Simulation summary

At the DD-PBE0 on HSE06 geometries level, Sb_C in diamond (carbon) (charge 0, spin 1/2, about C3v symmetry, nucleus: C with 4 C at 1.53 to 1.55 Å, 4.39 Å from the atom with the most spin, mean of 3 alike) (remark: the cell is far too small for this state) shows a carbon-13 contact hyperfine coupling of 39.5 MHz, a ¹³C anisotropic hyperfine parameter b (A∥ = a + 2b) of 0.46 MHz and a local spin population from Voronoi analysis of 0.009 electrons.